DFT results

Task: estimate the LDA result for AlB7N8 (P-6m2) (remark: doubtful: it includes the strain energy of another functional's geometry).
Answer: formation energy from the elements -1.30 eV atom⁻¹

Task: estimate the PBE+D3(BJ) result for HfTiI8 (P2).
Answer: formation energy from the elements -1.14 eV atom⁻¹

Q: What does PBE give for Hf3NbN4 (P4/mmm)?
A: The formation energy from the elements is -1.55 eV atom⁻¹.

Q: What does PBE give for HoMnGe (Pnma)?
A: The formation energy from the elements is -0.53 eV atom⁻¹.

Q: What does r²SCAN+D3(BJ) give for AlB3N2As2 (Imm2)?
A: The formation energy from the elements is -0.11 eV atom⁻¹.

Task: estimate the PET-MAD-S 1.6 (machine-learned potential) result for ZnGeN2 (R3m).
Answer: formation energy from the elements -0.19 eV atom⁻¹

Task: estimate the r2SCAN result for WReS4 (P21/m) (remark: doubtful: it includes the strain energy of another functional's geometry).
Answer: formation energy from the elements -0.63 eV atom⁻¹

Q: What does PBEsol give for ThAl4C4 (I4/m)?
A: The formation energy from the elements is -0.23 eV atom⁻¹.